PBEsol predicts that Si: silicon with 1 B and 1 Sb added, and 4 Si removed, structure 597d2f has an E − E_start of -1.42 eV.